Simulation summary

| Crystal | Space group | Functional | Remark | Formation energy referenced to the F-43m phases of TaRuCu₄ and TaRuPt₄ [meV atom⁻¹] |
|---|---|---|---|---|
| Pt₃CuRuTa | R3m | MACE-MPA-0 (machine-learned potential) | doubtful: the cell and its end members may not have kept one structure | -104.2 |
| PtCu₃RuTa | R3m | r2SCAN | doubtful: the cell and its end members may not have kept one structure | -42.16 |